(10-10) AlTaTi surface (P6_3/mmc), 15.8 Å film by HSE06 → N(E) within ~0.2 eV of E_F 0.462 states/eV per atom